{"formula": "monoclinic HfO2", "sg": "P21/c", "case": "Ru on Hf's site, charge +1, spin 3/2, about C1 symmetry, nucleus: O with 1 Ru at 1.92 Å and 2 Hf at 2.21 to 2.23 Å, 1.92 Å from the atom with the most spin", "xc": "HSE06", "net p spin on the atom (in its PAW sphere) [electrons]": 0.151}